The reaction Si-H* + ZnEt2 → Si-ZnEt* + C2H6 (ligand exchange on a hydrogen-ended surface) on H-terminated Si0.5Ge0.5(100)-(2×1) with one H per dimer atom (slab model with a 1.22 nm² lateral cell) was studied in RPBE//r2SCAN+rVV10 (remark: not checked against measurements; one random arrangement of the alloy), where its activation barrier (from the adsorbed state) equals 1.18 eV, its transition-state energy (relative to the separated reactants) equals 1.64 eV, its reverse barrier (from the adsorbed products) equals 2.22 eV and its overall barrier (largest rise from any state to a later one, desorption included) equals 1.64 eV. Within rev-vdW-DF2//r2SCAN+rVV10, the reaction O-H* + HfCl4 → O-HfCl3* + HCl (first ligand exchange) on a-SiO2 with 4.1 OH/nm² (slab model with a 1.45 nm² lateral cell) (remark: r2SCAN+rVV10 missed its lab check on barriers; one patch of a glass that a learned potential made; the reference surface relaxed to a lower form) is found to have an activation barrier (from the adsorbed state) of 0.58 eV, a transition-state energy (relative to the separated reactants) of -0.44 eV, a reverse barrier (from the adsorbed products) of 0.26 eV and an overall barrier (largest rise from any state to a later one, desorption included) of 0.61 eV. The reaction [C6H8]H* + RuO4 → [C6H8]ORuO2(OH)* at a full inhibitor layer of 1-hexyne (bound by BuCCH → C6H9* + ½ H2; 6.1 per nm²) on clean copper (111) surface (1.48 nm² of surface per supercell) was studied in rev-vdW-DF2//r2SCAN+rVV10 (remark: not checked against measurements; an unconfirmed saddle; the adsorbed precursor is ionized, so this holds only at about one per cell), where its activation barrier (from the adsorbed state) equals 1.29 eV. Within rev-vdW-DF2//r2SCAN+rVV10, the reaction O-Hf(NMe2)3* + H2O → O-Hf(NMe2)2(OH)* + HNMe2 (co-reactant's ligand exchange; following O-H* + Hf(NMe2)4 → O-Hf(NMe2)3* + HNMe2; the grafted Hf is bonded to two O and one OH of the surface) on m-ZrO2(001) surface hydroxylated with 7.5 bridge-bonded OH per nm² (slab model with a 1.07 nm² lateral cell) (remark: r2SCAN+rVV10 missed its lab check on barriers) is found to have an activation barrier (from an intermediate) of 0.29 eV, a transition-state energy (relative to the separated reactants) of -0.79 eV, a reverse barrier (from an intermediate) of 0.45 eV and an overall barrier (largest rise from any state to a later one, desorption included) of 0.94 eV. Within ωB97M-V//r2SCAN+rVV10, the reaction Si-H* + SiMe3(OEt) → Si-SiMe3* + EtOH (ligand exchange on a hydrogen-ended surface) on H-terminated Si(100)-(2×1) with one H per dimer atom (slab model with a 1.18 nm² lateral cell) (remark: not checked against measurements) is found to have an activation barrier (from the adsorbed state) of 2.07 eV, a transition-state energy (relative to the separated reactants) of 1.59 eV, a reverse barrier (from the adsorbed products) of 1.31 eV and an overall barrier (largest rise from any state to a later one, desorption included) of 2.07 eV. The etch step (*N)2(*NH)SiF + HF(g) + HF(g) → (*N)(*NH)SiF2 + *NH + HF(g) (HF breaking the Si-N back bond (to *N), with a second HF as the proton's relay) on (0001) face of beta-Si3N4 carrying 6.0 OH and 6.0 NH groups per square nanometer (simulation box with 1.50 nm² in-plane area) was studied in r2SCAN+rVV10 (remark: this method missed its lab check on barriers; the surface is metastable, as it has a lower form), where its activation barrier (from the adsorbed state) equals 1.06 eV, its transition-state energy (relative to the separated reactants) equals 0.01 eV and its reverse barrier (from the adsorbed products) equals 0.44 eV. The reaction Ru(acac)2(CO)2 → Ru(acac)2(CO)* + CO* (with further changes of bonds; Ru(acac)2(CO)2 = bis(acetylacetonato)dicarbonylruthenium) on bare (001) face of TiSi2 in the C54 structure (Strukturbericht notation) (1.57 nm² of surface per supercell) was studied in rev-vdW-DF2//r2SCAN+rVV10 (remark: r2SCAN+rVV10 missed its lab check on barriers; a lower path may exist; a lower, reacted state exists; includes a rearrangement of the surface; the adsorbed molecule has a nearly broken bond; the slab has a lower form), where its activation barrier (from the adsorbed state) equals 2.34 eV. The reaction O-H* + PH2(tBu) → O-PH(tBu)* + H2 (PH2(tBu) = (tert-butyl)phosphine) on a-HfO2 (6.7 OH/nm²) (1.19 nm² of surface per supercell) was studied in r2SCAN+rVV10 (remark: this method missed its lab check on barriers; one patch of a glass that a learned potential made; other bonds change too), where its activation barrier (from the adsorbed state) equals 2.14 eV and its transition-state energy (relative to the separated reactants) equals 1.13 eV. Within r2SCAN+rVV10, the reaction Al (adatom) + Ge (top layer) → Al (top layer) + Ge (adatom) (an adatom's exchange into the top layer) on clean Ge(001)-(2×1) surface (slab model with a 2.56 nm² lateral cell) (remark: not checked against measurements) is found to have an activation barrier of 0.58 eV and a reverse barrier of 0.51 eV. Within r2SCAN+rVV10, the ligand transfer O* + Hacac → O-H* + acac*, which hands acac to a top Zn atom (originally bonded to 3 O) on clean (10-10) facet of wurtzite-structure ZnO (periodic surface cell, 1.34 nm² in area) (remark: not checked against measurements; no saddle was found; the barrier from the intact adsorbed state is unknown) is found to have an activation barrier (from the start of the path) of 0.00 eV. The ligand transfer F* + Hhfac → hfac* + HF, which hands hfac to a top In atom (originally bonded to 6 F) on InF3(01-12) (1.17 nm² cell) was studied in r2SCAN+rVV10 (remark: this method missed its lab check on barriers), where its activation barrier (from the adsorbed state) equals 0.47 eV, its transition-state energy (relative to the separated reactants) equals -0.47 eV and its reverse barrier (from the adsorbed products) equals 0.30 eV. The reaction B-N + HF → B-F + H-N of one molecule with one B-N bond in a-BN with sp² hybridization (single 1.46 Å bond picked for low TS energy, attacked B 3-fold coordinated by N, leaving N 3-fold coordinated by B with its other bonds at 95° and 139° to this one) was studied in r2SCAN+rVV10 (remark: barely checked against measurements; the glass is a bond-switching model; probably about 0.2 eV too low, to judge by coupled cluster on molecules; the highest of 2 saddles; next to no barrier is left with zero-point energy), where its activation barrier (from the molecule's lowest state beside the bond) equals 0.04 eV. The reaction PH3 → PH2* + H* on Ge(100)-(2×1):H with one H per dimer atom (1.28 nm² of surface per supercell) was studied in rev-vdW-DF2//r2SCAN+rVV10 (remark: r2SCAN+rVV10 missed its lab check on barriers), where its activation barrier (from the adsorbed state) equals 1.21 eV and its transition-state energy (relative to the separated reactants) equals 1.00 eV. The reaction O-H* + MoF6 → O-MoF5* + HF on a-Si2N2O with mixed termination (1.7 NH2 + 3.4 OH + 3.4 NH per nm²) (1.18 nm² of surface per supercell) was studied in optB88-vdW//r2SCAN+rVV10 (remark: r2SCAN+rVV10 missed its lab check on barriers; includes a surface proton's move; its edge-sharing tetrahedra may be unusually reactive; one patch of a glass that a learned potential made; the slab has a lower form), where its activation barrier (from the adsorbed state) equals 0.77 eV. Within ωB97M-V//r2SCAN+rVV10, the reaction OH* + Hacac → acac* + H2O (Hacac = acetylacetone (enol)) on a-TiO2 (4.1 OH/nm²) (1.46 nm² of surface per supercell) (remark: r2SCAN+rVV10 missed its lab check on barriers; one patch of a glass that a learned potential made) is found to have an activation barrier (from the adsorbed state) of 0.03 eV and a transition-state energy (relative to the separated reactants) of -1.19 eV. Within r2SCAN+rVV10, the reaction GeH4(g) → GeH3* + H* (dissociative adsorption; GeH3 goes to the C atom and H to the Si atom) at an atom of a step's edge and the lower terrace's nearest (bare C and bare Si) on otherwise H-covered 4H-SiC(0001) with bilayer steps (2.62 nm² cell) (remark: this method missed its lab check on barriers; a barrierless path may exist; a lower path may exist) is found to have an activation barrier (from the adsorbed state) of 0.11 eV, a transition-state energy (relative to the separated reactants) of -0.11 eV, a reverse barrier of 2.97 eV and an overall barrier (largest rise from any state to a later one) of 0.11 eV.